First-principles data

Crystal & Space group & System & Functional & Result & experimental value \\
\hline
SnGe7 & R3 & biaxially strained by +3.6% in the (0001) plane & GFN1-xTB (tight binding) & density of states within about 0.2 eV of the Fermi level 0.392 states/eV per atom; energy relative to the unstrained cell 17.70 meV/atom; mean in-plane stress, positive in tension 3.341 GPa & - \\
CrVO3 & R3c & +1% biaxial strain in the (0001) plane & PET-OMat-S (machine-learned potential) & energy relative to the unstrained cell 2.171 meV/atom; mean in-plane stress, positive in tension 3.298 GPa & - \\
Ga3In2P2As3 & Imm2 & under 4 GPa pressure & r²SCAN & hole mass (harmonic mean over directions) 0.167 m_e & - \\
ZnCdS2 & Pm & biaxially strained by +0.75% in the (001) plane & Stillinger-Weber (force field) & energy relative to the unstrained cell 1.089 meV/atom; mean in-plane stress, positive in tension 1.034 GPa & - \\
HfAl2CaO6 & Imm2 & under 12 GPa pressure & GGA-PBEsol & volume 9 Å³/atom & - \\
TaGeSi & I4mm & biaxially strained by +0.75% in the (001) plane & GGA-PBE & theoretical band gap 0.0 eV & unstrained TaGeSi (phase not stated): band gap 0 eV (metallic, no gap) \\
SnGe & P63mc & - & r²SCAN & energy relative to the F222 structure -240.4 meV/atom & - \\
Al2InP3 & Pmm2 & +2% [010] uniaxial strain & r²SCAN & lattice constant a 3.963 Å; lattice constant b 12.15 Å; lattice constant c 5.550 Å; density 3.252 g/cm³; mean distance to the nearest neighbour 2.406 Å; shortest distance from P to its first shell of neighbours 2.369 Å & - \\